hexagonal vanadium aluminium carbide (P6_3/mmc), point defect Cl_i, under 1 bar of Cl2, if no compound forms by r²SCAN (remark: not checked against measurements) => base-10 logarithm of the solid solubility of chlorine at 100 °C in atoms per matrix atom -49.6, base-10 logarithm of the solid solubility of chlorine at 400 °C in atoms per matrix atom -29.9, base-10 logarithm of the solid solubility of chlorine at 800 °C in atoms per matrix atom -20.8
orthorhombic iridium monosilicide (Pnma), point defect Cl_i, under 1 bar of Cl2, if no compound forms by r2SCAN+rVV10 on rescaled r2SCAN geometries (remark: not checked against measurements; the small cell strains the interstitial, raising its energy) => base-10 logarithm of the solid solubility of chlorine at 100 °C in atoms per matrix atom -69.2, base-10 logarithm of the solid solubility of chlorine at 400 °C in atoms per matrix atom -40.5, base-10 logarithm of the solid solubility of chlorine at 800 °C in atoms per matrix atom -27.1
cubic elemental iron (Im-3m), one chlorine atom captured by a single vacancy, ferromagnetic, vacancies in equilibrium, under 1 bar of Cl2, if no compound forms by PBEsol on rescaled RPBE geometries (remark: not checked against measurements) => base-10 logarithm of the solid solubility of chlorine at 100 °C in atoms per matrix atom -34.3, base-10 logarithm of the solid solubility of chlorine at 400 °C in atoms per matrix atom -20.1, base-10 logarithm of the solid solubility of chlorine at 800 °C in atoms per matrix atom -13.5